First-principles data

* [TeO<sub>3</sub>]²⁻ dianion in the aqueous phase, three-coordinate pyramidal, singlet: B3LYP-D4/C-PCM with no outer waters ZPE 16.4 kJ mol⁻¹, harmonic wavenumber of the Te–ligand breathing mode (symmetric stretch) 694 1/cm, tellurium coordination number (CN) 3